compound & space group & system & method & density of electronic states g(E) within roughly 0.4 eV on either side of the Fermi level [states/eV per atom] \\
\hline
Ni3Ge & No. 194 & neutral Ge antisite on the Ni site, 24-atom supercell & GGA-PBEsol & 0.659 \\